Calculated properties

r²SCAN gives CaLa2Se4 (space group Fd-3m) an effective mass of electrons of 0.62 mₑ. HLE17 gives Ca3ZnO4 (space group Cmmm) a calculated bandgap of 3.95 eV. PET-OMat-S (machine-learned potential) predicts that ZrV5Ga2N2 (space group Amm2) has a B0 of 160 GPa. BEEF-vdW predicts that In3GaN2As2 (space group Cm) has an enthalpy of formation of 0.03 eV atom⁻¹. r²SCAN predicts that Sr2Ni2Ru2Si3Ge (space group C2) (+1.5% (001) biaxial strain, out-of-plane dimension fixed) has a density of electronic states g(E) within roughly 0.2 eV on either side of the Fermi level of 0.372 states/eV per atom, an E_strained − E_unstrained of 4.983 meV/atom and a mean biaxial stress (tension positive) of 2.798 GPa. vdW-DF-C09 gives CoPdAgIn (space group Pmmm) (+1.5% [001]/[010] shear strain) (remark: doubtful: it relaxed to a cell whose proportions differ from the given one's by over 8%) a density of electronic states g(E) within roughly 0.2 eV on either side of the Fermi level of 0.936 states/eV per atom, a mean Fermi speed of 2.007 10⁵ m/s, a spin polarization near the Fermi level of -72.61 %, a maximum site-projected spin moment of 1.132 μ_B, an E_strained − E_unstrained of 0.625 meV/atom and a shearing stress of 0.775 GPa. SG4 predicts that luzonite-type In0.25Ga0.75P (space group P-43m) (remark: without LO-TO splitting) has a highest phonon wavenumber at q = 0 (without LO–TO splitting) of 357 cm-1. SCAN gives SrAu5 (space group P6/mmm) (on the lattice of SrPt5) a density of electronic states g(E) within roughly 0.2 eV on either side of the Fermi level of 0.357 states/eV per atom. r²SCAN predicts that BaBi2S3O3 (space group Cm) has a cell volume per atom of 22.0 Å³ per atom. rVV10 gives ordered In0.75Ga0.25Se (space group R3m) (+1.6% [11-20] uniaxial strain) a min. optical phonon freq. at Γ (imag. as negative) of 17.88 cm-1. GGA-PBEsol gives KNaLiAsS4 (space group I-4) an enthalpy of formation of -0.85 eV atom⁻¹. GGA-PBEsol gives Ta3Mo3Sb2 (space group R32) (at the lattice parameters of V3Mo3Sb2) a density of electronic states g(E) within roughly 0.2 eV on either side of the Fermi level of 0.462 states/eV per atom.